{"compound": "α-cristobalite SiO2(101) with 4.9 Si-CH3 per nm²", "system": "etch step (*O)3Si(CH3) + H2O(g) → (*O)3Si(OH) + CH4(g) (H2O replacing CH3), 1.63 nm² cell", "method": "r²SCAN+rVV10", "remark": "not checked against measurements", "energy of adsorption before reaction (negative = favourable) [eV]": -0.41, "ΔE (separated reactants → separated products) [eV]": -1.21, "adsorbed product complex energy with respect to the isolated reactants [eV]": -1.30, "energy required to desorb the volatile reaction product [eV]": 0.09}